Calculated properties

Calculations on Tl2AgZnBr5 (Cmc2_1) with r2SCAN+rVV10 yield a centre of gravity of the occupied Zn 3d states with respect to the top of the valence band of -6.85 eV, a 4p orbital population per Br atom (occupied states) of 5.5 and a centre of gravity of the occupied Br 4p states with respect to the top of the valence band of -2.57 eV.

Calculations on K2CaPaSe4 (P2/m) with r2SCAN+rVV10 yield a centre of gravity of the occupied Se 4p states with respect to the top of the valence band of -2.80 eV.

With r2SCAN+rVV10, we obtain for RbTlS (P3m1) a centre of gravity of the occupied S 3p states with respect to the top of the valence band of -1.38 eV.

Calculations on Cd2SiTe4 (I-42m) with r2SCAN+rVV10 yield a centre of gravity of the occupied Te 5p states with respect to the top of the valence band of -1.99 eV.

Calculations on Tl2PdCl4 (P4/mmm) with r2SCAN+rVV10 yield a centre of gravity of the occupied Cl 3p states with respect to the top of the valence band of -3.02 eV.

Calculations on RbBiNiCl6 (P312) with r2SCAN+U+rVV10 yield a centre of gravity of the occupied Ni 3d states with respect to the top of the valence band of -3.12 eV, a 3p orbital population per Cl atom (occupied states) of 5.5 and a centre of gravity of the occupied Cl 3p states with respect to the top of the valence band of -1.74 eV.

With r2SCAN+rVV10, we obtain for ThTa6Cl18 (R-3) a centre of gravity of the occupied Cl 3p states with respect to the top of the valence band of -4.81 eV.

Calculations on BaPb5S6 (C2/m) with r2SCAN+rVV10 yield a centre of gravity of the occupied S 3p states with respect to the top of the valence band of -2.21 eV.

With r2SCAN+rVV10, we obtain for K3SnCl6 (R-3) a centre of gravity of the occupied Cl 3p states with respect to the top of the valence band of -2.59 eV.

Calculations on KGdNb6Cl18 (R3) with r2SCAN+rVV10 yield a centre of gravity of the occupied Nb 4d states with respect to the top of the valence band of -3.20 eV, a 3p orbital population per Cl atom (occupied states) of 5.3 and a centre of gravity of the occupied Cl 3p states with respect to the top of the valence band of -4.39 eV.

With r2SCAN+rVV10, we obtain for BaAg2SiTe3Se (Cm) a centre of gravity of the occupied Te 5s states with respect to the top of the valence band of -11.71 eV, a 5p orbital population per Te atom (occupied states) of 4.7, a centre of gravity of the occupied Te 5p states with respect to the top of the valence band of -3.18 eV, a 4p orbital population per Se atom (occupied states) of 4.8 and a centre of gravity of the occupied Se 4p states with respect to the top of the valence band of -3.59 eV.

Calculations on TlAuCl2 (R-3m) with r2SCAN+rVV10 yield a centre of gravity of the occupied Cl 3p states with respect to the top of the valence band of -2.69 eV.

With r2SCAN+rVV10, we obtain for RbAc5Te8 (I-4) a centre of gravity of the occupied Te 5s states with respect to the top of the valence band of -10.03 eV, a 5p orbital population per Te atom (occupied states) of 4.5 and a centre of gravity of the occupied Te 5p states with respect to the top of the valence band of -1.68 eV.

With r2SCAN+rVV10, we obtain for KTlCdBr4 (P2_1/m) a centre of gravity of the occupied Cd 4d states with respect to the top of the valence band of -7.17 eV, a 4p orbital population per Br atom (occupied states) of 5.6 and a centre of gravity of the occupied Br 4p states with respect to the top of the valence band of -1.23 eV.

With r2SCAN+rVV10, we obtain for Ba2MnThSe5 (Cmc21) a centre of gravity of the occupied Th 5f states with respect to the top of the valence band of -1.38 eV, a 4p orbital population per Se atom (occupied states) of 5.0 and a centre of gravity of the occupied Se 4p states with respect to the top of the valence band of -1.87 eV.

Calculations on CsTlIn2Br8 (I-4) with r2SCAN+rVV10 yield a centre of gravity of the occupied In 5s states with respect to the top of the valence band of -5.61 eV, a 5p orbital population per In atom (occupied states) of 1.4, a 4p orbital population per Br atom (occupied states) of 5.4 and a centre of gravity of the occupied Br 4p states with respect to the top of the valence band of -1.10 eV.